{"formula": "GeBO₂", "sg": "No. 5", "case": "compare: mixture", "xc": "LDA against the same mixture relaxed again", "E(compound) − E(competing-phase mixture) in DFT-LDA [meV atom⁻¹]": 140}
{"formula": "Co9Al", "sg": "P4/m", "case": "compare: mixture", "xc": "LDA against the same mixture relaxed again", "E(compound) − E(competing-phase mixture) in DFT-LDA [meV atom⁻¹]": 49}
{"formula": "Ta₃₀Ir₇Cu₃", "sg": "No. 47", "case": "compare: mixture", "xc": "LDA against the same mixture relaxed again", "E(compound) − E(competing-phase mixture) in DFT-LDA [meV atom⁻¹]": 27}
{"formula": "Mn₂HgCd", "sg": "No. 139", "case": "compare: mixture", "xc": "LDA against the same mixture relaxed again", "E(compound) − E(competing-phase mixture) in DFT-LDA [meV atom⁻¹]": 478}
{"formula": "K₂BaTe₂", "sg": "No. 164", "case": "compare: mixture", "xc": "LDA against the same mixture", "E(compound) − E(competing-phase mixture) in DFT-LDA [meV atom⁻¹]": 43}